ZrTi2N3 (space group P4/mmm, No. 123) was studied in r2SCAN, where its D(E) averaged from about 0.4 eV below to about 0.4 eV above EF equals 0.398 states/eV per atom.
Within r2SCAN, Co2RhNi3Zn6 (space group Immm, No. 71) is found to have a D(E) averaged from about 0.4 eV below to about 0.4 eV above EF of 0.583 states/eV per atom, a highest Γ-point phonon frequency of the simulation cell of 281.5 cm^-1 and an E_mix (ref. RhNiZn2 and CoNiZn2, both Fm-3m) of 5.285 meV per atom.
MgCu2Al (space group C2/m, No. 12) was studied in HSE06, where its D(E) averaged from about 0.4 eV below to about 0.4 eV above EF equals 0.187 states/eV per atom and its highest Γ-point phonon frequency of the simulation cell equals 318.7 cm^-1.
SnPbW2S8 (space group P1, No. 1) was studied in HSE06, where its D(E) averaged from about 0.4 eV below to about 0.4 eV above EF equals 0.285 states/eV per atom.